DFT results

- Cs2Te (Pnma), electrons: r²SCAN+SOC S at carrier concentration 1e+18 cm⁻³ and T = 900 K -507 μV K⁻¹, S at carrier concentration 1e+19 cm⁻³ and T = 900 K -313 μV K⁻¹, S at carrier concentration 1e+20 cm⁻³ and T = 900 K -153 μV K⁻¹, S at carrier concentration 1e+21 cm⁻³ and T = 900 K -68 μV K⁻¹